- Ba2HfO4 in I4/mmm, tetragonal, partner: Cu(001): r2SCAN+rVV10 Wad on Cu(001) (r²SCAN+rVV10) 0.90 J/m^2
- CaMoN3 in C2/m, monoclinic: r2SCAN+rVV10 Wad on Cu(001) (r²SCAN+rVV10) 1.48 J/m^2, interface energy with Cu(001) (r2SCAN+rVV10) 1.58 J/m^2, ratio of work of adhesion to work of cohesion for the interface with Cu(001) (DFT, r2SCAN+rVV10) 0.36
- Fe2Co3 in I4/mmm, tetragonal, partner: Cu(001), face: (1 1 0): r2SCAN+rVV10 Wad on Cu(001) (r²SCAN+rVV10) 3.67 J/m^2, ratio of work of adhesion to work of cohesion for the interface with Cu(001) (DFT, r2SCAN+rVV10) 0.896, interface energy with Cu(001) (r2SCAN+rVV10) 1.39 J/m^2
- MnNi3Ge2 in P21/m, partner: Cu(001): r2SCAN+rVV10 Wad on Cu(001) (r²SCAN+rVV10) 2.99 J/m^2, ratio of work of adhesion to work of cohesion for the interface with Cu(001) (DFT, r2SCAN+rVV10) 0.73, interface energy with Cu(001) (r2SCAN+rVV10) 0.53 J/m^2
- TaRh4Al5 in P4/mmm, tetragonal, partner: Cu(001), face: (0 0 1): r2SCAN+rVV10 Wad on Cu(001) (r²SCAN+rVV10) 4.28 J/m^2